DFT results

Formula & Space group & Theory & Result \\
\hline
NbMn6Ga2Ge4 & P6/mmm & r2SCAN meta-GGA & heat of formation -0.2 eV/atom \\
strontium hydride iodide (SrHI) & P4/nmm & HSE06 hybrid DFT & computed smallest valence-to-conduction band separation at the same k-point 4.46 eV \\